DFT results

Y<sub>3</sub>SbTe<sub>2</sub> (P-3m1, No. 164) by r²SCAN+rVV10 => free-carrier plasma energy without interband screening 4.88 eV, minimum unscreened ħω_p over polarizations 4.77 eV, lowest bulk plasmon energy 1.57 eV, width of the transparency window above the plasmon 0.00 eV, absorptance averaged over the solar spectrum in the opaque limit 54 %, daylight transmittance of a 10 nm film 60 %
Mg<sub>3</sub>Pd<sub>2</sub>Pt (P-3m1, No. 164) by r2SCAN => free-carrier plasma energy without interband screening 6.20 eV, lowest bulk plasmon energy 15.02 eV, quasi-static Q<sub>LSPR</sub> (−ε<sub>1</sub>/ε<sub>2</sub>) at 633 nm 0.97, absorptance averaged over the solar spectrum in the opaque limit 25 %, daylight transmittance of a 10 nm film 37 %, hyperbolic window width 0.00 eV
Sr2PdCu2 (C2/m) by r2SCAN => free-carrier plasma energy without interband screening 3.40 eV, minimum unscreened ħω_p over polarizations 2.96 eV, lowest bulk plasmon energy 6.90 eV, quasi-static Q<sub>LSPR</sub> (−ε<sub>1</sub>/ε<sub>2</sub>) at 633 nm 0.19, absorptance averaged over the solar spectrum in the opaque limit 45 %, daylight transmittance of a 10 nm film 40 %
TiPtZn (P-3m1, No. 164) by r2SCAN => free-carrier plasma energy without interband screening 3.03 eV, minimum unscreened ħω_p over polarizations 2.48 eV, lowest bulk plasmon energy 14.65 eV, quasi-static Q<sub>LSPR</sub> (−ε<sub>1</sub>/ε<sub>2</sub>) at 633 nm 0.01, absorptance averaged over the solar spectrum in the opaque limit 41 %, daylight transmittance of a 10 nm film 21 %
Cu<sub>4</sub>Au<sub>3</sub>Zn (Immm, No. 71) by r2SCAN => free-carrier plasma energy without interband screening 7.44 eV, minimum unscreened ħω_p over polarizations 7.29 eV, quasi-static Q<sub>LSPR</sub> (−ε<sub>1</sub>/ε<sub>2</sub>) at 633 nm 1.8, absorptance averaged over the solar spectrum in the opaque limit 21 %, daylight transmittance of a 10 nm film 42 %, hyperbolic window width 0.00 eV
Ta<sub>5</sub>RhIr<sub>4</sub> (P4/mmm, No. 123) by r2SCAN => free-carrier plasma energy without interband screening 7.20 eV, minimum unscreened ħω_p over polarizations 6.57 eV, lowest bulk plasmon energy 14.58 eV, absorptance averaged over the solar spectrum in the opaque limit 39 %, daylight transmittance of a 10 nm film 19 %, hyperbolic window width 0.00 eV
TiCr<sub>2</sub>Mn<sub>3</sub> (P4/mmm, No. 123) by r2SCAN => free-carrier plasma energy without interband screening 5.01 eV, minimum unscreened ħω_p over polarizations 4.49 eV, lowest bulk plasmon energy 15.83 eV, absorptance averaged over the solar spectrum in the opaque limit 47 %, daylight transmittance of a 10 nm film 35 %, hyperbolic window width 0.00 eV
Zr<sub>4</sub>InSn (P4/mcc, No. 124) by r2SCAN => free-carrier plasma energy without interband screening 3.16 eV, minimum unscreened ħω_p over polarizations 2.76 eV, lowest bulk plasmon energy 15.14 eV, absorptance averaged over the solar spectrum in the opaque limit 46 %, daylight transmittance of a 10 nm film 25 %, hyperbolic window width 0.00 eV